Calculated properties

With HSE06, we obtain for SrCaMn(PO4)2 (P-1) an electronic contribution to the dielectric constant of 2.76, a refractive index n of 1.66, a refractive index anisotropy (Δn) of 0.024, a below-gap reflectance of 0.062 and an electronic part of the polarisability (αel) of 14.8 Å³ per formula unit.

With r2SCAN, we obtain for the calcium zinc arsenide Ca2ZnAs2 (Cmc2_1, orthorhombic) a wavenumber of the most intense infrared band of 204 cm^-1, a highest infrared intensity among the vibrational modes of 567 km/mol, a total infrared intensity of 1656 km/mol and a highest polar LO phonon frequency of 263 cm^-1.

Calculations on electrons in TlC3H2Se (P-1) with HSE06 with spin–orbit coupling yield a (S²σ/τ)_max at T = 300 K of 10 ×10¹⁰ W/(m K² s), a (S²σ/τ)_max at T = 600 K of 27 ×10¹⁰ W/(m K² s) and a (S²σ/τ)_max at T = 900 K of 40 ×10¹⁰ W/(m K² s).

With r2SCAN, we obtain for zircon-type lutetium orthovanadate (I4_1/amd, tetragonal) a hole Fröhlich mass of 4.9 mₑ and an electron effective mass in the Fröhlich model of 1.3 mₑ.

Calculations on BaYGe4N7 (P6_3mc, hexagonal) with r2SCAN yield a wavenumber of the most intense infrared band of 644 cm^-1, a highest infrared intensity among the vibrational modes of 2499 km/mol, a total infrared intensity of 14201 km/mol and a highest polar LO phonon frequency of 861 cm^-1.

Calculations on NaBa3NbO6 (R-3c) with r2SCAN yield an electronic contribution to the dielectric constant of 4.00, an ionic dielectric constant ε_ion of 18.0, a refractive index n of 2.00, a refractive index anisotropy (Δn) of 0.063, a below-gap reflectance of 0.111 and an electronic part of the polarisability (αel) of 21.8 Å³ per formula unit.

With r²SCAN with spin–orbit coupling, we obtain for Cu2CdSiTe2S2 (C2, monoclinic) (remark: The undoped crystal's own electrons and holes change the coefficient by 10 μV/K or more up to 10¹⁸ per cm³ at 900 K, and the second set's often at heavier doping and lower temperature too. Those values hang on the gap, and on giving electrons and holes the same relaxation time. r2SCAN usually makes a gap too narrow. HSE06 gives these bands a gap of 1.55 eV) an intrinsic conductivity per unit relaxation time (σ/τ) at T = 600 K of 0.00035 ×10¹⁸ per Ω m s and an intrinsic conductivity per unit relaxation time (σ/τ) at T = 900 K of 0.016 ×10¹⁸ per Ω m s.

With HSE06 with spin–orbit coupling, we obtain for n-type conduction in GeSb2Te4 (GST124) (R3m, rhombohedral) a Seebeck coefficient at 300 K and a carrier concentration of 1e+18 cm⁻³ of 11 μV K⁻¹, a Seebeck coefficient at 300 K and a carrier concentration of 1e+19 cm⁻³ of -25 μV K⁻¹, a Seebeck coefficient at 300 K and a carrier concentration of 1e+20 cm⁻³ of -20 μV K⁻¹ and a Seebeck coefficient at 300 K and a carrier concentration of 1e+21 cm⁻³ of -60 μV K⁻¹.